PBE run on Ge4S3Se in R-3m, at 1.5 GPa finished: lattice parameter along the a axis = 3.854 Å, unit-cell edge length c = 37.74 Å, theoretical density = 4.778 g/cm3, average nearest-neighbor distance ⟨dNN⟩ = 2.715 Å, average distance from the Ge site to its 6 nearest neighbors = 2.725 Å
rev-vdW-DF2 run on ordered Sn0.25Ge0.75Te in Pm, no. 6, under biaxial strain of +3% in the (001) plane finished: lattice parameter along the a axis = 4.714 Å, b-axis length = 4.394 Å, unit-cell edge length c = 11.77 Å, theoretical density = 5.770 g/cm3, average nearest-neighbor distance ⟨dNN⟩ = 2.813 Å, smallest first-neighbour distance of tellurium = 2.761 Å
PBEsol run on ordered Hf0.5Zr0.5O2 in P21/m, no. 11, +1% [100] uniaxial strain finished: lattice parameter along the a axis = 5.205 Å, b-axis length = 3.567 Å, unit-cell edge length c = 7.129 Å, theoretical density = 8.374 g/cm3, average nearest-neighbor distance ⟨dNN⟩ = 2.060 Å, smallest first-neighbour distance of hafnium = 2.053 Å
PBE run on ordered Mg0.75Cd0.25S in Pm-3m, no. 221 finished: lattice parameter along the a axis = 5.310 Å, theoretical density = 3.477 g/cm3, average nearest-neighbor distance ⟨dNN⟩ = 2.655 Å